Computed values

At the r2SCAN level, Ba2SrAlO (P4/mmm) (remark: doubtful: the cell and its end members may not have kept one structure) shows a mixing energy relative to Ba$_{3}$AlO and Sr$_{3}$AlO in the Pm$\bar{3}$m structure of 8.509 meV atom⁻¹.